Simulation summary

Formula, Space group, Case, Method, Remark, Result
tetragonal Nb4Ir4Ga2BiSb, "I-4, tetragonal", -, r2SCAN+rVV10, -, formation energy -0.56 eV atom⁻¹
cubic V4GaS8, "F-43m, cubic", "(001) surface, 14.3 Å film", r2SCAN+rVV10, doubtful: it includes the strain energy of another functional's geometry, surface energy per unit area 0.53 J/m²
orthorhombic Mg6Zr3Sc5, "Amm2, orthorhombic", -, PBEsol, doubtful: the cell and its end members may not have kept one structure, mixing enthalpy with respect to I4/mmm Mg3Zr4 and I4/mmm Mg3Sc4 -18.47 meV atom⁻¹
rhombohedral V7Zn, "R-3m, rhombohedral", "Al at the Zn position, 1 in 4", r2SCAN, -, cell length a 8.537 Å; unit-cell edge length c 10.16 Å; average of the 14 shortest interatomic distances from the doping site 2.783 Å; change in cell volume per atom 0.370 %
triclinic Bi2Ti4O11, "P-1, triclinic", "P at the O position (site 5 of 6), 1 in 22", PBEsol, -, ΔE_sub 6.70 eV
triclinic RbCdGeAs2, "P-1, triclinic", "(010) surface, 15.6 Å film", HSE06, -, EA 2.51 eV
rhombohedral MgCu2Zn4, "R-3m, rhombohedral", "(10-11) surface, 10.8 Å film", HISS, doubtful: it includes the strain energy of another functional's geometry, surface energy per unit area 1.03 J/m²
monoclinic In3Al4P6As, "Cm, monoclinic", "neutral P vacancy (site 1 of 6), 42-atom cell, from the pure elements", r2SCAN+D4, doubtful, formation energy E_f 3.66 eV
rhombohedral Ti2InS, "R3m, rhombohedral", "neutral O in an interstitial position, 28-atom cell", PBEsol, -, N(E) within ~0.4 eV of E_F 0.648 states/eV per atom
hexagonal Pt2Pd7, "P-62m, hexagonal", "(10-10) surface, 13.1 Å film", r2SCAN, -, surface energy per unit area 1.59 J/m²
orthorhombic Cs2MnSnTe4, "Fddd, orthorhombic", "(001) surface, 19.0 Å film", SevenNet-0 (machine-learned potential), -, surface energy per unit area 0.06 J/m²
hexagonal Y3NiIn2Ga3, "P-62m, hexagonal", "(10-10) surface, 18.4 Å film", HISS, doubtful: it includes the strain energy of another functional's geometry, surface energy per unit area 1.03 J/m²